H-terminated Si(111) (one H per surface Si) after addition of 2.6 HCl per nm², recoil ejection of SiCl3 from the surface, kick along the outward normal to the group SiCl3 as a whole, which has 1 Si-Si bond to the surface and whose Si lies 0.82 Å below the highest atom, 1.15 nm² cell at 0 K, one trajectory after a recoil of 4.052 eV by r²SCAN molecular dynamics -> force on SiCl₃ at 22.79 fs (positive back toward the surface) 1.92 eV/Å, force on SiCl₃ at 46.99 fs (positive back toward the surface) 2.08 eV/Å, force on SiCl₃ at 77.79 fs (positive back toward the surface) 2.04 eV/Å, force on SiCl₃ at 123.99 fs (positive back toward the surface) 1.46 eV/Å